Task: estimate the ωB97X-D3(BJ) result for the transition state of the gas-phase protolysis Rh(MeCp)(chd) + HBr → Rh(chd)Br + MeCpH (singlet path; MeCpH: 1-methylcyclopentadiene, chd: 1,3-cyclohexadiene).
Answer: bond-forming H···C distance 1.27 Å and BO_Mayer(H–C) of the forming bond 0.55

Task: estimate the ωB97X-D3(BJ) result for the transition state of the gas-phase protolysis Ir(cod)Cp + HCOOH → Ir(HCOO)(cod) + CpH (singlet path; cod: 1,5-cyclooctadiene).
Answer: bond-forming H···C distance 1.43 Å and BO_Mayer(H–C) of the forming bond 0.45

Q: What does ωB97X-D3(BJ) give for the product complex of the gas-phase protolysis Pt(CH3)3Cp + CH3OH → Pt(CH3O)(CH3)3 + CpH (singlet)?
A: The H-C bond distance (bond that forms during the reaction) is 1.11 Å and the Mayer bond order for the hydrogen–carbon bond established in the course of the reaction is 0.91.

Task: estimate the ωB97X-D3(BJ) result for the transition state of the gas-phase protolysis Si(CH3)(N(CH3)2)(NH2)2 + NH3 → Si(N(CH3)2)(NH2)3 + CH4 (on the singlet potential energy surface).
Answer: bond-forming H···C distance 1.57 Å and BO_Mayer(H–C) of the forming bond 0.37

Task: estimate the ωB97X-D3(BJ) result for the product complex of the gas-phase protolysis Sc(MeCp)3 + HI → Sc(MeCp)2I + MeCpH (singlet; MeCpH: 1-methylcyclopentadiene).
Answer: H-C bond distance (bond that forms during the reaction) 1.11 Å and Mayer bond order for the hydrogen–carbon bond established in the course of the reaction 0.91

Q: What does ωB97X-D3(BJ) give for the Sn(CH3)4 + CH3CH2OH → Sn(CH3CH2O)(CH3)3 + CH4 TS (protolysis, gas phase) (on the singlet potential energy surface)?
A: The bond-forming H···C distance is 1.46 Å and the BO_Mayer(H–C) of the forming bond is 0.45.

Task: estimate the ωB97X-D3(BJ) result for the transition state of the gas-phase protolysis Rh(EtCp)(chd) + HCOOH → Rh(HCOO)(chd) + EtCpH (singlet path; EtCpH: 1-ethylcyclopentadiene, chd: 1,3-cyclohexadiene).
Answer: bond-forming H···C distance 1.40 Å and BO_Mayer(H–C) of the forming bond 0.44

Q: What does ωB97X-D3(BJ) give for the gas-phase protolysis Pt(MeCp)(CH3)(NH2)2 + NH3 → Pt(MeCp)(NH2)3 + CH4?
A: The length of the newly formed H–C bond in the second product is 1.10 Å and the Mayer bond order of the new H-C bond in the second product is 1.00.

Q: What does ωB97X-D3(BJ) give for the transition state of the gas-phase protolysis Ni(CH2CHCH2)Cp + HBr → NiCpBr + CH3CHCH2 (singlet path)?
A: The bond-forming H···C distance is 1.31 Å and the BO_Mayer(H–C) of the forming bond is 0.49.

Q: What does ωB97X-D3(BJ) give for the Al(CH3)I2 + HI → AlI3 + CH4 TS (protolysis, gas phase) (on the singlet potential energy surface)?
A: The bond-forming H···C distance is 1.67 Å and the BO_Mayer(H–C) of the forming bond is 0.18.